Q: What does DFT (r2SCAN) give for V2Co3Zn (#123)?
A: The single-crystal elastic constant C11 is 284 GPa, the single-crystal elastic constant C12 is 156 GPa, the single-crystal elastic constant C13 is 142 GPa, the single-crystal elastic constant C33 is 267 GPa, the single-crystal elastic constant C44 is 115 GPa and the single-crystal elastic constant C66 is 153 GPa.

Q: What does r2SCAN+U give for Ca2NiRhO6 (C2/m)?
A: The effective mass of holes at 15° to the bc-plane normal is 4.2 mₑ, the hole effective mass along the b axis is 7.0 mₑ and the hole effective mass mh* at 15° from [001] is 13 mₑ.